crystal	symmetry	case	functional	remark	result
amorphous oxide with a metal composition of In:Ga:Zn = 3:1:2	-	O atom (neighbours Zn at 1.95 Å (which has 4 O), In at 2.03 Å (5 O), In at 2.09 Å (5 O)), sample from quench run 4, no defects, structurally rearranged to lower energy, line broadening of 1 eV, absolute energy scale set by the measured peak of ZnO	r2SCAN with a full core hole	not checked against measurements; a learned potential made the glass	peak cross-section of the O K-edge absorption (1st of 3 peaks) 0.89 Mb; peak cross-section of the O K-edge absorption (2nd of 3 peaks) 0.93 Mb; peak cross-section of the O K-edge absorption (3rd of 3 peaks) 0.48 Mb
gas-phase reaction La(dmap)3 → La(dmap)2 + dmap	-	dmap: 1-dimethylamino-2-propoxo	a collision-limit estimate on r2SCAN-D4//PBE0-D3(BJ)	not checked against measurements; the functionals disagree widely	log10 of an upper bound on the high-pressure rate constant in s⁻¹ (200 °C) -31.1; log10 of an upper bound on the high-pressure rate constant in s⁻¹ (300 °C) -22.0; log10 of an upper bound on the high-pressure rate constant in s⁻¹ (400 °C) -15.6
amorphous Al2O3/amorphous InGaZnO4 heterostructure	-	O atom (bonded to 3 Al at 1.83 to 1.89 Å; 2.7 Å from the defect's centre; 1.3 Å into the amorphous Al2O3 from the interface) at Sn on Ga's site with added H (charge +2; 0.5 Å into the amorphous InGaZnO4 from the interface) in a stack	PBEsol ΔSCF on HSE06 geometries	atoms' shifts narrowly missed their lab check; one small model of the interface; includes a wider rearrangement of the stack; atoms move off their sites	core-level O 1s binding-energy shift (relative to the same atom without the defect) -0.61 eV; initial-state part of the O 1s shift (relative to the same atom without the defect) -1.14 eV; final-state (screening) part of the O 1s shift (relative to the same atom without the defect) 0.53 eV
4H-SiC	P63mc	interstitial H, 4H polytype, charge +1, no free-carrier scattering, 1e20 defects/cm³	PBEsol (partly with r2SCAN force constants) + T-matrix and Boltzmann transport	the same calculation in r2SCAN missed its lab check on dopants that give free carriers; the defect's scattering is probably a little low; rough, as an atom is too loosely held to be harmonic; rough, as it relaxed to another structure than r2SCAN's; that move may be an artifact of one k-point; rough, as its distortion may be an artifact of one k-point	lattice thermal conductivity at 300 K (perpendicular to c) 303 W/(m K); lattice thermal conductivity at 300 K (along c) 270 W/(m K)
5-layer stack of WS2 in AbA CaC AbA CaC AcA stacking	-	stacking notation starts at the bottom, capitals mark anions	r2SCAN+rVV10	not checked against measurements	mean electrostatic potential at layer 2's atoms minus layer 1's (from the bottom) 60.7 mV; electron transfer upward from layer 1 to layer 2 -1.74 ×10¹² cm⁻²; mean electrostatic potential at layer 3's atoms minus layer 2's (from the bottom) -54.2 mV; electron transfer upward from layer 2 to layer 3 1.74 ×10¹² cm⁻²; mean electrostatic potential at layer 4's atoms minus layer 3's (from the bottom) 54.0 mV; electron transfer upward from layer 3 to layer 4 -1.70 ×10¹² cm⁻²
electron-impact fragmentation of IrClBr gas into the cation IrCl⁺ and the atomic anion Br⁻	-	-	ωB97M-V//ωB97X-D3(BJ)	not checked against measurements	thermochemical threshold energy at 0 K 9.11 eV
Rb–Ba pair (neutral atoms, isolated)	-	lowest-lying state found, rV(r)/(Z_1Z_2) in atomic units	scalar-relativistic r2SCAN	not checked against measurements	screening function (0.8 Å apart) 0.0164; screening function (0.9 Å apart) 0.0120; screening function (1 Å apart) 0.00901; screening function (1.1 Å apart) 0.00693; screening function (1.2 Å apart) 0.00537; screening function (1.3 Å apart) 0.00415
the Nb adatom on Si-terminated C40 NbSi2(10-10)	-	top atoms shifted to the lowest form found in the cut's own cell	PBEsol + transition-state theory with r2SCAN vibrations	the same calculation in r2SCAN missed its lab check on pure metals' adatoms; its lowest form is Nb on Si's site plus Si adatom; a lower path may exist; may not be converged with the cell's size	log10 of the defect's own diffusion coefficient in cm²/s at 300 °C (along [010]) -17.9; log10 of the surface mass-transport diffusivity δD in cm³/s at 100 °C (along [010], stoichiometric crystal) -52.7; log10 of the surface mass-transport diffusivity δD in cm³/s at 300 °C (along [010], stoichiometric crystal) -37.5; log10 of the surface mass-transport diffusivity δD in cm³/s at 400 °C (along [010], stoichiometric crystal) -33.2
gaseous Fe(CO)5⁻	-	doublet, anion of: pentacarbonyliron	ωB97X-D3(BJ)	-	shortest Fe-C distance (center to ligand) 1.772 Å; longest Fe-C distance (center to ligand) 2.136 Å; smallest C-Fe-C angle 84 degrees; largest C-Fe-C angle 176 degrees
diamond cubic Si	-	interstitial O adjacent to an Al substitutional, charge +1, C2v symmetry, local vibrational mode: the 3rd highest of 3	r2SCAN	-	harmonic wavenumber 537 cm-1; harmonic wavenumber (64-site cell, one k-point) 544 cm-1
nitrided SiO2/4H-SiC(11-20)	-	C atom (bonded to 3 Si at 1.79 to 1.80 Å; 0.0 Å from the defect's centre; 0.7 Å into the 4H-SiC from the interface) at a C dangling bond (backed by three Si) (charge -1; 0.7 Å into the 4H-SiC from the interface) in a stack	r2SCAN ΔSCF on HSE06 geometries	atoms' shifts narrowly missed their lab check; one small model of the interface	core-level C 1s binding-energy shift (relative to the same atom without the defect) -2.50 eV
O vacancy decorated with two H atoms in amorphous InGaZnO4 quenched at 3 K/ps	-	site-averaged	DD-PBE0 + transition-state theory with r2SCAN prefactors	a learned potential made the glass; not checked against measurements; in r2SCAN it would probably ionise first at some sites	log10 of the lowest-barrier hop's rate per second (charge 0, from two H on metals to one H on metal and a hydroxyl, at 100 °C) -4.7; log10 of the lowest-barrier hop's rate per second (charge 0, from two H on metals to one H on metal and a hydroxyl, at 250 °C) 0.3; log10 of the lowest-barrier hop's rate per second (charge 0, from two H on metals to one H on metal and a hydroxyl, at 400 °C) 3.2
amorphous In-Ga-Zn oxide (In:Ga:Zn = 5:1:6)	-	O atom (bonded to 3 In and 1 Zn; to 2 In and 2 Zn without the defect; 2.06 Å from the defect) at an O vacancy holding one H (charge -1; as H on metal; the missing O was bonded to 1 In, 1 Ga and 1 Zn; nearest metals Ga at 1.6 Å, In at 2.2 Å, Zn at 2.9 Å, In at 3.3 Å and In at 3.5 Å)	LAK on r2SCAN geometries	such values missed their lab check; a learned potential made the glass; it may ionize in a larger cell; metals trap two of the electrons, and in HSE06 such forms are almost never as stable as charge +1	quadrupole coupling C_Q of ¹⁷O -1.46 MHz
alpha-quartz GeO2	P3121	interstitial Na	HSE06	a lower state may be missing; a further charge may be stable; this method missed its lab check	highest stable charge 1 e; lowest stable charge 0.00 e
Ru at the Σ5 (001) twist grain boundary in fcc Cu	-	substituting for Cu, 3.13 solute atoms per nm²	LDA + Landauer transport	the same calculation in r2SCAN missed its lab check on pure metals' clean boundaries; what a magnetic solute adds depends strongly on the functional; the functionals differ on the solute's moment; may not be converged; its magnetic state is unsure	specific resistance of one spin channel alone (spin up) 1.23 fΩ m²; specific resistance of one spin channel alone (spin down) 1.23 fΩ m²
reaction Ru(acac)* + O* → Ru* + CH3C(O)2CHC(CH3)O* on Ru(0001)	-	acac: acetylacetonate	optB88-vdW//rev-vdW-DF2	this method puts whole depositions too far uphill	reaction energy (each species adsorbed separately) 1.08 eV
gas-phase ion-pair formation e⁻ + tBu-dad → (CH3)3CNCHCHN⁻ + tBu⁺ + e⁻	-	parent molecule: 1,4-di-tert-butyl-1,4-diazabutadiene	PBE0-D3(BJ)//ωB97X-D3(BJ)	not checked against measurements	thermochemical threshold energy at 0 K 8.86 eV
Si adatom on the Si-terminated (10-11) surface of C40 TaSi2	-	lowest-energy surface reconstruction found within the (1×1) cell	r2SCAN	not checked against measurements	Vineyard attempt frequency (across [010]) 7.2 THz; magnitude of the saddle's imaginary frequency (across [010]) 2.0 THz
α-cristobalite SiO2 cut along the (101) plane and hydroxylated to 4.9 Q³ Si–OH groups per nm²	-	etch step (*O)2SnF2 + HF(g) + H2O(g) → (*O)SnF3···*OH + H2O(g) (HF adding across the Sn-O back bond, with H2O as the proton's relay; once the site has reacted with 1 HF; Sn in place of the reacting Si atom; the site also has a dative bond to *OH), lateral cell size: 1.63 nm²	HSE06-D3(BJ)//r2SCAN+rVV10	not checked against measurements	reaction energy (from the separated reactants to the separated products) -0.70 eV
transition state of the gas-phase reaction Al(CH3CH(CH3)O)(CH3)2 + HOSiH2OSiH2OH → Al(OSiH2OSiH2OH)(CH3CH(CH3)O)(CH3) + CH4	-	singlet path, step 1 of 2; path: direct proton transfer from the second OH; second reactant: a molecular model of a pair of neighbouring silanols; surface modeled: silica	ωB97X-D3(BJ)	-	magnitude of the imaginary frequency 1232 cm-1; Al-O distance (additional bond between the two reactants) 1.86 Å; Al-O Mayer bond order (additional bond between the two reactants) 0.64; Al-H distance (additional bond between the two reactants) 1.82 Å; Al-H Mayer bond order (additional bond between the two reactants) 0.16; total Hirshfeld charge on the first reactant's atoms 0.08 e
HfCuSi2	P4/nmm	at the r2SCAN equilibrium geometry	r2SCAN + SOC + Boltzmann transport with a constant mean free path	not checked against measurements	transverse orbital magnetoresistance Δρ/ρ (averaged over three axes, with field times mean free path at 100 T nm) 2.3 %; transverse orbital magnetoresistance Δρ/ρ (averaged over three axes, with field times mean free path at 1000 T nm) 59 %; longitudinal orbital magnetoresistance Δρ/ρ (averaged over three axes, with field times mean free path at 100 T nm) 1.1 %; longitudinal orbital magnetoresistance Δρ/ρ (averaged over three axes, with field times mean free path at 1000 T nm) 18 %
thermally driven atomic layer deposition of RhSi on RhSi(011) (MnP prototype, b < a < c, Si termination) with a three-pulse Rh(CH2CHCH2)(CO)2–SiHCl3–H2 cycle	-	doses: 10 Pa for 2 s then 100 Pa for 10 s then 100 Pa for 10 s, with 5 s purges	a mean-field microkinetic model on optB88-vdW//rev-vdW-DF2 (worse than guessing on published processes)	this model missed its lab check; growth from the precursor alone may be false; the model has no sink for the precursor's carbon, so any that stays limits growth; unlimited, CVD-like growth from an endless supply of gas, off the film's composition, with solid C favoured	net Rh growth per cycle (400 °C) 16 atoms/nm²; net Si growth per cycle (400 °C) 2.4 atoms/nm²
Σ13 (31-40)[0001] symmetric tilt grain boundary in hcp Re	-	-	LAK + Landauer transport	the same calculation in r2SCAN missed its lab check	specific resistance 2.11 fΩ m²; mean electron reflection probability 68.4 %; Landauer conductance per area 0.3244 ×10¹⁵ S/m²
gaseous In(allyl)Me	-	name: (allyl)(methyl)indium	CCSD(T)//ωB97X-D3(BJ)	not checked against measurements	vertical ionization energy 6.67 eV; adiabatic ionization energy 5.91 eV; vertical electron affinity 1.19 eV
gas-phase reaction Si(NMe2)3(OEt) → SiH(NMe2)3 + MeCHO	-	-	PBE0-D3(BJ)	not checked against measurements	activation enthalpy at 298 K (one step) 285.7 kJ/mol; activation entropy at 298 K and 1 bar (one step) -12 J/(mol K)
Zr(OH)2 + OH dissociation channel of the isolated Zr(OH)3 molecule	-	-	PBE0-D3(BJ)//ωB97X-D3(BJ)	not checked against measurements; a ground state's spin is unsure	bond dissociation energy at 0 K 5.55 eV
dissociative (e,2e) reaction of gas-phase GaClI leading to neutral GaI and the Cl⁺ ion	-	-	r2SCAN-D4//ωB97X-D3(BJ)	not checked against measurements	thermochemical threshold energy at 0 K 15.44 eV
reaction cyclo[CH2CH2CH2CHCHCH]* → chd* + H* on Si-terminated C54-TiSi2(111)	-	chd: 1,3-cyclohexadiene	RPBE//rev-vdW-DF2	not checked against measurements	reaction energy (each species adsorbed separately) 0.60 eV
clean (110) surface of tungsten	-	reaction HfCp(NMe2)3 → C11H22HfN3* + H* (by C-H scission; HfCp(NMe2)3 = (cyclopentadienyl)tris(dimethylamido)hafnium) at a full inhibitor layer of 1-hexyne (bound by BuCCH → C6H9* + ½ H2; 5.4 per nm²), lateral cell area 1.48 nm², under 10 Pa of gas	transition-state theory on rev-vdW-DF2//r2SCAN+rVV10	not checked against measurements; from a constrained structure, not a true saddle; with estimated vibrations	Arrhenius activation energy of the reaction from the adsorbed state (250 °C) 5.31 eV; log10 of the rate constant of the reaction from the adsorbed state in s⁻¹ (250 °C) -42.9; log10 of the reaction probability per collision (250 °C) -58.0
MoAl4	Cm	structure optimized with r2SCAN, axes chosen so that b > a > c	LAK + Boltzmann transport with a constant mean free path	not checked against measurements	transverse orbital magnetoresistance Δρ/ρ (averaged over three axes, with field times mean free path at 100 T nm) 1.2 %; transverse orbital magnetoresistance Δρ/ρ (averaged over three axes, with field times mean free path at 1000 T nm) 40 %; longitudinal orbital magnetoresistance Δρ/ρ (averaged over three axes, with field times mean free path at 100 T nm) 0.40 %; longitudinal orbital magnetoresistance Δρ/ρ (averaged over three axes, with field times mean free path at 1000 T nm) 13 %
zircon (ZrSiO4)	-	substitutional Au on the Si site, growth conditions chosen to minimise the dopant's formation energy, chemical potentials of 0 eV (Au) and -7.11 eV (Si) referenced to the elements	r2SCAN with HSE06 band edges	not converged with the cell's size; not checked against measurements	formation energy with Fermi level at valence band top (charge +1) 4.38 eV; formation energy with Fermi level at valence band top (charge 0) 5.73 eV; formation energy with Fermi level at valence band top (charge -1) 7.91 eV; formation energy with Fermi level at valence band top (charge -2) 11.41 eV; formation energy with Fermi level at valence band top (charge -3) 15.46 eV; formation energy with Fermi level in mid gap 4.68 eV
InP (space group F-43m) doped with 6.1×10²⁰ cm⁻³ O occupying 3.12% of the P sublattice	-	dopants: neutral and periodic, lattice: undoped r2SCAN+rVV10, site symmetry: -43m	r2SCAN	not checked against measurements	mean nearest-neighbor distance of O 2.304 Å; displacement of O from the lattice site 0.00 Å; mean nearest-neighbor distance of the replaced atom in the undoped host 2.549 Å